Computed values

Crystal  Symmetry  Method  Lowest zone-center optical phonon frequency (negative if imaginary) [cm⁻¹]
Co$_2$AlGe$_2$  No. 164  HSE06  157.9